First-principles data

We ran r2SCAN on AlHg3La (I4mm) and found that its volume is 24.1 Å³ per atom. When In3Te4 (R-3m) is calculated with optB86b-vdW, the volume is 31.0 Å³ per atom. We ran r2SCAN on AlInSb2 (P-4m2) (at a pressure of 2 GPa) and found that its volume is 31.0 Å³ per atom. We ran r2SCAN on CsLuSeTe (R3m) and found that its volume is 34.6 Å³ per atom.